DFT results

formula & symmetry & case & theory & remark & VBM depth below vacuum [eV] \\
\hline
Cd3S2Te & P3m1 & (11-20) surface, 8.5 Å film & GGA-PBEsol & - & 5.6 \\
GeI2La2 & P-3m1, #164 & isolated sheet, number of layers: 1 & HISS & - & 5.3 \\
BaCaZnAs2 & Cmc21 & (010) surface, 8.5 Å film & r²SCAN & - & 2.1 \\
In3S6Sc (010) surface & P2_1/m, #11 & thickness t = 5.7 Å & r²SCAN+D3(BJ)-ATM & - & 6.5 \\
Ag3PSe4 (100) surface & Pmn2_1, #31 & thickness t = 7.8 Å & HSE12 & - & 6.3 \\
MgSSe2Zn2 (010) surface & Imm2, #44 & thickness t = 10.0 Å & r²SCAN & - & 6.1 \\
HgZnS2 & - & (100) film, about 10 Å thick (on the ordered crystal's own axes), with Se for the outermost S & HISS+SOC & - & 6.6 \\
Cl6Cu2Sn & R3, #146 & isolated sheet, number of layers: 1 & HISS & - & 7.6 \\
ClSbSe & P6_3mc, #186 & isolated sheet, 3 monolayers & HSE06+D3 & doubtful & 7.1 \\
Ca3InN3 (0001) surface & P6_3/m, #176 & thickness t = 10.0 Å & r²SCAN & - & 4.1 \\
BaF8Sn2V (010) surface & P-1, #2 & thickness t = 5.5 Å & HSE & - & 4.2 \\
Cl2O2Pb2Zn & C2/m, #12 & isolated sheet, number of layers: 1 & rev-vdW-DF2 & - & 6.0 \\
N2OTaY (110) surface & Pmc2_1, #26 & thickness t = 9.4 Å & TASK & - & 5.8 \\
As2BaMg2 (100) surface & I4/mmm, #139 & thickness t = 12.9 Å & HISS+SOC & - & 4.2 \\
CdIn4As4Se & R3m & (11-20) surface, 4.3 Å film & HSE & - & 5.6 \\
CaPb4S5 & Immm & (001) surface, 10.4 Å film & LAK & - & 4.5 \\